| Formula | Space group | Case | Method | Result |
|---|---|---|---|---|
| Cs4VSiP4 | P42/m | - | r2SCAN | crystal density 3.50 g/cc; energy relative to competing phases 50 meV/atom; E_coh per atom 3.16 eV per atom |
| Ba3Zr2Os2O12 | P-4m2 | - | r2SCAN | crystal density 7.22 g/cc; energy relative to competing phases 23 meV/atom; E_coh per atom 6.25 eV per atom |
| CaY2Ni3Sb3 | P3m1, No. 156 | - | PBE | crystal density 6.43 g/cc; energy relative to competing phases 42 meV/atom; E_coh per atom 4.41 eV per atom; density of states at the Fermi level 0.40 per eV per atom |
| Ni2Ga | P63/mmc | no spin | r2SCAN | crystal density 9.05 g/cc; E_coh per atom 4.35 eV per atom; density of states at the Fermi level 0.387 per eV per atom |